Computed values

Calculations on the (0 0 1) face of θ-Al$_2$O$_3$ [C2/m, no. 12] (22.0 Å thick) with PBE yield an E$_{vac}$ − E$_{CBM}$ of 3.78 eV. In experiments on Al2O3 (phase not stated), the electron affinity is 1.92 eV.
With PBEsol, we obtain for a neutral Te-site vacancy (V$_\text{Te}$) (next to 1 Bi and 2 Sc) in a sheet of BiScSeTe$_2$ (calculated in a cell of 20 atoms) (remark: doubtful) an E$_{vac}$ − E$_{CBM}$ of 4.74 eV.
Calculations on a sheet of In3GaSe4 [Cm] (2 layers) with HSE06@PBE (remark: doubtful) yield an E$_{vac}$ − E$_{CBM}$ of 4.23 eV.
With r²SCAN+rVV10, we obtain for the (1 1 0) face of anatase HfO$_2$ (7.1 Å thick) an E$_{vac}$ − E$_{CBM}$ of 2.40 eV. Experiment gives HfO2 (phase not stated) an electron affinity of 2.7 eV.
Calculations on the (1 0 0) face of ordered Ge$_{0.5}$Si$_{0.5}$O$_2$ [Pmn2$_1$, no. 31] (4.1 Å thick) with PBE+D3(BJ) yield an E$_{vac}$ − E$_{CBM}$ of 6.61 eV.
With PBEsol, we obtain for the (0 1 0) face of monoclinic CaC$_2$-II (6.1 Å thick) an E$_{vac}$ − E$_{CBM}$ of 3.22 eV.
Calculations on the (001) surface of NaBiO2 [C2/c] (7.2 Å film) with HSE06@PBE yield an E$_{vac}$ − E$_{CBM}$ of 2.89 eV.
Calculations on the (11$\bar{2}$0) face of ordered Ge$_{0.25}$Si$_{0.75}$ [P3m1, no. 156] (7.8 Å film with H-terminated surfaces) with PBEsol yield an E$_{vac}$ − E$_{CBM}$ of 3.22 eV.
Calculations on a 2D form of ScSbSe$_2$Te [R3m, no. 160] (1 ML) with r²SCAN (remark: doubtful) yield an E$_{vac}$ − E$_{CBM}$ of 5.09 eV.
Calculations on a 2D form of Bi$_2$Sb$_2$S$_3$Te$_3$ with r²SCAN (remark: doubtful) yield an E$_{vac}$ − E$_{CBM}$ of 5.08 eV.
With PBE, we obtain for the (1 0 0) face of GaPO$_4$ [I$\bar{4}$, no. 82] (9.9 Å thick) an E$_{vac}$ − E$_{CBM}$ of 5.13 eV.
With PBE0@PBE, we obtain for the (0 1 0) face of ordered GaP$_{0.8}$As$_{0.2}$ [Cm, no. 8] (7.9 Å thick) an E$_{vac}$ − E$_{CBM}$ of 3.44 eV.